full-Heusler FeCo2Ge, Ti substituting for Co, on 1 of 16 sublattice sites by DFT (r2SCAN) (remark: doubtful) → density of states within about 0.4 eV of the Fermi level 0.278 states/eV per atom, spin polarisation near the Fermi level 27.65 %, net spin moment of the cell 43 μB, largest spin moment on one atom 3.143 μB
RbGaP (C2/m), (010) slab, 4.0 Å slab by DFT (r2SCAN) → electron affinity 1.38 eV
HgPbO3 (R-3), (11-20) slab, 11.6 Å slab by SCAN (remark: doubtful: it includes the strain energy of another functional's geometry) → surface energy 0.88 J/m2
BaSr3Po4 (Pm-3m) by PBEsol+D3 → hole mass (harmonic mean over directions) 0.232 m_e, shear modulus (Hill average) 20.94 GPa, Young's modulus (Hill average) 52.73 GPa, highest zone-centre vibration of the computed cell 123.1 cm⁻¹, energy of mixing from BaPo and SrPo in the Fm-3m structure 17.25 meV/atom, Poisson's ratio (Hill average) 0.259
WMoGe2Si2 (P4/mmm) by DFT-PBEsol → density of states within about 0.4 eV of the Fermi level 0.193 states/eV per atom
Hf2IrSi2 (C2/m), Bi substituting for Si, 1 in 12 by DFT (r2SCAN) → density of states within about 0.4 eV of the Fermi level 0.331 states/eV per atom
CoNi2AgAl4 (P4/mmm) by PBEsol+DMFT → largest lasting moment of a d shell in the paramagnet 0.331 μB, largest instantaneous moment of a d shell 1.313 μB
CsLaTe2 (R-3m), (11-20) slab, 9.4 Å slab by DFT (r2SCAN) → ionization potential 4.42 eV
CaCl2-type PtO2 by DFT (r2SCAN) → volume 10.8 Å³/atom
Ta8V (I4/mmm) by hybrid DFT (HSE06) → density of states within about 0.4 eV of the Fermi level 1.199 states/eV per atom
Cs2Cu2SSe (Amm2), (010) surface, 10.7 Å film by r2SCAN+SOC (remark: doubtful: it includes the strain energy of another functional's geometry) → surface energy 0.26 J/m2
MgYNi2Si2 (P-3m1), (11-20) slab, 4.0 Å slab by MACE-MPA-0 (machine-learned potential) → surface energy 1.30 J/m2
Mg14CuAl (P-6m2), neutral Mg vacancy (next to 2 Cu and 10 Mg), 48-atom host supercell by DFT (r2SCAN) → mean outward shift of the defect site's first shell of neighbours -0.044 Å, largest shift of a host atom 0.300 Å
Ti2ZnSn (I4/mmm), (100) slab, 8.0 Å slab by MS1 → density of states within about 0.2 eV of the Fermi level 0.968 states/eV per atom
Sr2IrAuIn4 (Amm2), neutral Au vacancy, 32-atom host supercell by AM05 → density of states within about 0.4 eV of the Fermi level 0.506 states/eV per atom
Sc5PtNi4 (P4/mmm) by MACE-MPA-0 (machine-learned potential) → shear modulus (Hill average) 44.54 GPa, Young's modulus (Hill average) 118.1 GPa, elastic constant C11 174.3 GPa, elastic constant C12 78.89 GPa, elastic constant C13 82.21 GPa, elastic constant C33 179.2 GPa
rock salt GaTe (Fm-3m), (001) slab, 17.4 Å slab by DFT-PBEsol → work function 4.52 eV
BaCaSi (Pnma), (010) slab, 7.5 Å slab by MACE-MPA-0+D3(BJ) (machine-learned potential) → surface energy 0.75 J/m2
LaAu2ZnAl (I-4m2), (100) slab, 4.2 Å slab by DFT (r2SCAN) → mean distance to the nearest neighbour 2.678 Å, distance between the film's outermost nuclei 2.303 Å, shortest distance between two atoms 2.561 Å
RuIr2Co (I-4m2), neutral Ir vacancy (site 1 of 2), 32-atom host supercell by v2-sregTM → density of states within about 0.4 eV of the Fermi level 1.247 states/eV per atom, spin polarisation near the Fermi level 0.51 %, net spin moment of the cell 14.06 μB, largest spin moment on one atom 1.545 μB
ScHfTe4 (P2/m), sheet, 2 layers by rVV10 → cleavage energy 0.49 J/m2
Ga4AlSb5 (I-4m2) by DFT (r2SCAN) → lattice constant a 4.344 Å, lattice constant c 30.70 Å
In4GaTe4Se (Imm2), (100) surface, 4.3 Å film by PET-OMAD-S (machine-learned potential) → surface energy 0.29 J/m2
Y2AuZn (P4/mmm), neutral Y-on-Zn antisite, 32-atom cell by DFT (r2SCAN) → mean outward shift of the defect site's first shell of neighbours 0.162 Å, largest shift of a host atom 0.207 Å